Calculations on a neutral Rh-on-As antisite in Rh2Ni2AsP [P4mm] (24-atom cell) with GGA-PBEsol (remark: doubtful: the average over energy may be far from the value at the Fermi level itself, and can even change the other way) yield a density of states within about 0.4 eV of the Fermi energy of 0.709 states/eV per atom. With rMS-RPBEl, we obtain for Re substituting for Nb in D022 NbAl3 [I4/mmm] (1 in 9) a density of states within about 0.4 eV of the Fermi energy of 0.228 states/eV per atom. With MVS, we obtain for PdAu4In2 [Cmmm] a density of states within about 0.4 eV of the Fermi energy of 0.348 states/eV per atom. Calculations on Au6In3Sb2 [P21/c] with HSE yield a density of states within about 0.4 eV of the Fermi energy of 0.273 states/eV per atom. Calculations on Pd5In6 [C2/m] with SG4 yield a density of states within about 0.4 eV of the Fermi energy of 0.354 states/eV per atom. Calculations on a Te_{S} center in Cu2ZnAsS4 [I-42m] (substitution level 1/16) with r2SCAN+SOC yield a density of states within about 0.4 eV of the Fermi energy of 0.361 states/eV per atom. With GGA-PBEsol, we obtain for a neutral V_{Cu} center in TaCuAl6 [P4/mmm] (32-atom simulation cell) a density of states within about 0.4 eV of the Fermi energy of 0.508 states/eV per atom. With r2SCAN+rVV10+SOC, we obtain for a Sn_{Si} center in SrPt3Si2 [P6/mmm] (substitution level 1/12) a density of states within about 0.4 eV of the Fermi energy of 0.450 states/eV per atom. Calculations on a neutral Bi_{i} center in In2BiTe [R-3m] (28-atom simulation cell) with GGA-PBEsol (remark: doubtful) yield a density of states within about 0.4 eV of the Fermi energy of 0.392 states/eV per atom. With BEEF-vdW, we obtain for a neutral Y_{Pt} center in YPt2Al3 [P-3m1] (54-atom simulation cell) a density of states within about 0.4 eV of the Fermi energy of 0.379 states/eV per atom. Calculations on a Sb_{Si} center (site 2 of 5) in W3Mo2Si10 [I4/mmm] (10% Sb doping) with r²SCAN yield a density of states within about 0.4 eV of the Fermi energy of 0.201 states/eV per atom. Calculations on hexagonal palladium silicide with r²SCAN yield a density of states within about 0.4 eV of the Fermi energy of 0.221 states/eV per atom. With HSEsol, we obtain for YAgSi [Pnma] a density of states within about 0.4 eV of the Fermi energy of 0.143 states/eV per atom. With HSE, we obtain for a neutral O_{i} center in TaNb15 [Cmmm] (32-atom simulation cell) a density of states within about 0.4 eV of the Fermi energy of 0.998 states/eV per atom. Calculations on Ti3AlC [Pm-3m] with GGA-PBEsol yield a density of states within about 0.4 eV of the Fermi energy of 0.665 states/eV per atom. With HSE, we obtain for a Hg_{Ga} center (site 2 of 2) in VGa3 [I4/mmm] (substitution level 1/27) a density of states within about 0.4 eV of the Fermi energy of 0.215 states/eV per atom. Calculations on a neutral Ru-on-Zn antisite (site 3 of 4) in Ru2CuZn9 [P4/mmm] (48-atom cell) with r2SCAN+SOC yield a density of states within about 0.4 eV of the Fermi energy of 0.476 states/eV per atom. With r2SCAN+SOC, we obtain for a neutral Ta vacancy (next to 1 Ti and 7 W) in TiTa6W5 [Immm] (24-atom cell) a density of states within about 0.4 eV of the Fermi energy of 0.913 states/eV per atom. Calculations on a neutral Al_{Ni} center (next to 3 Al, 4 Hf and 4 Ni) in Hf2Ni3CuAl2 [P3m1] (32-atom simulation cell) with DFT-LDA yield a density of states within about 0.4 eV of the Fermi energy of 0.522 states/eV per atom. Calculations on Pt substituting for Co in ZrCo4Au [F-43m] (1 in 16) with HSE yield a density of states within about 0.4 eV of the Fermi energy of 0.318 states/eV per atom, a spin polarisation of the electronic states near the Fermi level of -6.94 %, a net spin magnetisation per cell of 27.75 μ_B and a largest on-site spin moment of 2.192 μ_B. Calculations on a Mn_{Fe} center (site 1 of 3) in Fe3Co2Ni3 [P3m1] (16.7% Mn doping) with r²SCAN yield a density of states within about 0.4 eV of the Fermi energy of 0.906 states/eV per atom, a spin polarisation of the electronic states near the Fermi level of -69.00 %, a net spin magnetisation per cell of 29.27 μ_B and a largest on-site spin moment of 3.452 μ_B. Calculations on a Cu_{Pt} center in orthorhombic platinum silicide [Pnma] (substitution level 1/16) with r2SCAN+SOC yield a density of states within about 0.4 eV of the Fermi energy of 0.251 states/eV per atom. Calculations on Ba2CaAu [P4/mmm] with TM yield a density of states within about 0.4 eV of the Fermi energy of 1.059 states/eV per atom. Calculations on a Mg_{Ti} center in HfGa2-type TiAl2 (25% Mg doping) with revTPSS yield a density of states within about 0.4 eV of the Fermi energy of 0.428 states/eV per atom.